First-principles data

LDA run on tetragonal Fe₂CoPd(110) slab [#123], film thickness 5.8 Å finished: density of states within about 0.2 eV of the Fermi energy = 0.774 states/eV per atom, spin polarisation near the Fermi level = -60.63 %, maximum site-projected spin moment = 2.911 μ_B
PBEsol run on β-BaZn₂P₂(100) slab, film thickness 5.9 Å finished: density of states within about 0.2 eV of the Fermi energy = 0.126 states/eV per atom
LDA run on WGeSi [I4mm], (100) surface, 8.1 Å film finished: density of states within about 0.2 eV of the Fermi energy = 0.553 states/eV per atom
PBE run on rhombohedral TiCrC₂(112̄0) slab [#166], film thickness 7.3 Å (remark: doubtful) finished: density of states within about 0.2 eV of the Fermi energy = 0.576 states/eV per atom
PBEsol run on Al, (001) film, about 10 Å thick, with In for the outermost Al finished: density of states within about 0.2 eV of the Fermi energy = 0.430 states/eV per atom
PBE run on Ta2NbC3 [P-3m1] finished: density of states within about 0.2 eV of the Fermi energy = 0.312 states/eV per atom, G_VRH = 209.5 GPa, E_Hill = 514.9 GPa, c11 = 582.8 GPa, c12 = 164.6 GPa, c13 = 202.2 GPa
WC run on anti-NiAs-type niobium nitride finished: density of states within about 0.2 eV of the Fermi energy = 0.315 states/eV per atom, mean carrier speed at the Fermi energy = 4.098 10⁵ m/s
LDA run on monoclinic OsCoSb₄(110) slab [#10], film thickness 8.5 Å finished: density of states within about 0.2 eV of the Fermi energy = 0.683 states/eV per atom
RPBE run on trigonal Mo₃CrN₄ [#164] finished: density of states within about 0.2 eV of the Fermi energy = 0.479 states/eV per atom
r²SCAN+SOC run on body-centered cubic niobium(001) slab, film thickness 11.4 Å finished: density of states within about 0.2 eV of the Fermi energy = 1.125 states/eV per atom
optB88-vdW run on orthorhombic TiTa [#65] finished: density of states within about 0.2 eV of the Fermi energy = 1.722 states/eV per atom, mean carrier speed at the Fermi energy = 3.703 10⁵ m/s
PBEsol run on orthorhombic WMoN₂(100) slab [#44], film thickness 4.3 Å finished: density of states within about 0.2 eV of the Fermi energy = 0.668 states/eV per atom
LDA run on TiGa₃, (100)-cut slab, ~8 Å thick, outermost Ga replaced by Al finished: density of states within about 0.2 eV of the Fermi energy = 0.750 states/eV per atom
PBEsol run on tetragonal BeTa₂(101) slab [#140], film thickness 5.6 Å finished: density of states within about 0.2 eV of the Fermi energy = 1.145 states/eV per atom
RPBE run on rhombohedral In₂NSb(112̄0) slab [#160], film thickness 5.8 Å finished: density of states within about 0.2 eV of the Fermi energy = 0.200 states/eV per atom
optB86b-vdW run on cubic AgSn₂(111) slab [#225], film thickness 11.8 Å (remark: doubtful) finished: density of states within about 0.2 eV of the Fermi energy = 0.495 states/eV per atom
LDA run on AuInSn2, (110) film, about 7 Å thick (on the ordered crystal's own axes) (remark: doubtful) finished: density of states within about 0.2 eV of the Fermi energy = 0.515 states/eV per atom
LDA run on trigonal NbWC(112̄0) slab [#156], film thickness 7.7 Å finished: density of states within about 0.2 eV of the Fermi energy = 0.769 states/eV per atom
PBEsol run on CrB-type scandium monosilicide(100) slab, film thickness 7.9 Å finished: density of states within about 0.2 eV of the Fermi energy = 0.956 states/eV per atom
PW91 run on ScAg₂, (001)-cut slab, ~14 Å thick, outermost Ag replaced by Au finished: density of states within about 0.2 eV of the Fermi energy = 0.726 states/eV per atom
WC run on CaF2-type iron disilicide(111) slab, film thickness 15.6 Å finished: density of states within about 0.2 eV of the Fermi energy = 0.864 states/eV per atom, maximum site-projected spin moment = 0.000 μ_B
LDA run on NbSnS3Se [Cm], sheet, 1 layer finished: density of states within about 0.2 eV of the Fermi energy = 0.211 states/eV per atom
r2SCAN run on trigonal NiCuAl(112̄0) slab [#156], film thickness 6.7 Å finished: density of states within about 0.2 eV of the Fermi energy = 0.614 states/eV per atom
revPBE run on cubic NiCuSi(110) slab [#216], film thickness 7.6 Å finished: density of states within about 0.2 eV of the Fermi energy = 0.471 states/eV per atom